{"compound": "BaCaYNbO6", "space_group": "F-43m", "method": "DFT-PBE", "E_f [eV per atom]": -3.02}
{"compound": "ScTaTi4", "space_group": "F-43m", "method": "DFT-PBE", "E_f [eV per atom]": 0.26}
{"compound": "ZrSnSe4", "system": "free-standing 2D crystal", "method": "DFT (LDA)", "E_f [eV per atom]": -0.72}
{"compound": "Cs2VPbBr6", "space_group": "Fm-3m", "method": "DFT-PBEsol", "E_f [eV per atom]": -1.36}
{"compound": "Sc5AlN6", "space_group": "P-6m2", "method": "rSCAN", "remark": "doubtful: it includes the strain energy of another functional's geometry", "E_f [eV per atom]": -1.93}
{"compound": "Pb2ZnReO6", "space_group": "Fm-3m", "method": "MS2", "remark": "doubtful: it includes the strain energy of another functional's geometry", "E_f [eV per atom]": -1.36}
{"compound": "ZrHfO4", "space_group": "P21", "method": "SevenNet-0 (machine-learned potential)", "E_f [eV per atom]": -3.49}
{"compound": "Pb2HgSe2Te", "space_group": "Immm", "method": "r2SCAN+rVV10", "remark": "doubtful: it includes the strain energy of another functional's geometry", "E_f [eV per atom]": -0.42}
{"compound": "WSiC2", "space_group": "P3m1", "method": "DFT-PBEsol", "remark": "doubtful: it includes the strain energy of another functional's geometry", "E_f [eV per atom]": 0.24}
{"compound": "La2TaNbO8", "space_group": "P2", "method": "DFT-PBEsol", "E_f [eV per atom]": -3.27}
{"compound": "Al3GaO6", "space_group": "R32", "system": "R32 configuration, 46% heteroatomic pairs", "method": "DFT-PBE", "E_f [eV per atom]": -2.68}
{"compound": "Cr3Si", "space_group": "Fm-3m", "experiment": "Cr3Si (Pm-3n): formation enthalpy -138 kJ/mol, or -0.357 eV/atom (298 K)", "method": "DFT-PBEsol", "E_f [eV per atom]": -0.20}
{"compound": "In3Ga2AlP6", "space_group": "Cm", "method": "DFT (LDA)", "E_f [eV per atom]": -0.32}
{"compound": "In4AlN5", "space_group": "R3m", "method": "SevenNet-l3i5 (machine-learned potential)", "E_f [eV per atom]": -0.16}
{"compound": "WVCN", "space_group": "I-4m2", "method": "LAK", "remark": "doubtful: it includes the strain energy of another functional's geometry", "E_f [eV per atom]": -0.28}
{"compound": "CuSbTe2", "space_group": "R-3m", "method": "WC", "E_f [eV per atom]": 0.04}
{"compound": "PbZrO3", "space_group": "P4mm", "method": "DFT (LDA)", "remark": "doubtful: it includes the strain energy of another functional's geometry", "E_f [eV per atom]": -2.85}
{"compound": "double perovskite Ba2InTaO6", "method": "DFT-PBEsol", "E_f [eV per atom]": -2.81}
{"compound": "TiPtS2Se2", "space_group": "Pm", "method": "PBE+D3(BJ)", "E_f [eV per atom]": -0.80}
{"compound": "MgPtTiO4", "space_group": "Imma", "method": "DFT-PBE", "remark": "doubtful: it includes the strain energy of another functional's geometry", "E_f [eV per atom]": -1.94}
{"compound": "HgZnSe2", "space_group": "P63mc", "method": "MACE-MPA-0+D3(BJ) (machine-learned potential)", "E_f [eV per atom]": -0.41}
{"compound": "AgPbFeF6", "space_group": "P-31c", "method": "PBE+U", "E_f [eV per atom]": -2.36}
{"compound": "SrAg2As2", "space_group": "P4/nmm", "method": "PET-OMat-S (machine-learned potential)", "E_f [eV per atom]": -0.44}
{"compound": "Pb3MgSe4", "space_group": "R-3m", "method": "PET-MAD-S 1.6 (machine-learned potential)", "E_f [eV per atom]": -0.85}
{"compound": "CdIn2GeO6", "space_group": "P-6m2", "method": "DFT-r2SCAN", "E_f [eV per atom]": -1.51}
{"compound": "Ru3CoAl6", "space_group": "P3m1", "method": "SevenNet-l3i5 (machine-learned potential)", "E_f [eV per atom]": -0.50}
{"compound": "Ga6AlSb7", "space_group": "R3m", "method": "DFT-PBE", "E_f [eV per atom]": -0.16}
{"compound": "IrPtAgAl", "space_group": "P4mm", "method": "vdW-DF-C09", "remark": "doubtful: it includes the strain energy of another functional's geometry", "E_f [eV per atom]": -0.19}
{"compound": "Hg2SSe", "space_group": "R-3m", "method": "DFT-r2SCAN", "remark": "doubtful: it includes the strain energy of another functional's geometry", "E_f [eV per atom]": -0.13}
{"compound": "beta-Ni2As2O7", "space_group": "C2/m", "method": "PBE+U", "E_f [eV per atom]": -1.54}
{"compound": "ZrTa2Nb2N5", "space_group": "I4/mmm", "method": "PBEsol+SOC", "remark": "doubtful: it includes the strain energy of another functional's geometry", "E_f [eV per atom]": -1.26}
{"compound": "LaTi2S4I", "space_group": "P4/mmm", "method": "DFT-r2SCAN", "remark": "doubtful: it includes the strain energy of another functional's geometry", "E_f [eV per atom]": -1.58}